Computed values

1. FePtNiCu in No. 119: vdW-DF2 formation enthalpy -0.1 eV/atom
2. C₄H₁₂F₄O₂Se₂Sn₂ in No. 2, under 1 GPa pressure: DD-r²SCANH calculated direct band gap 6.442 eV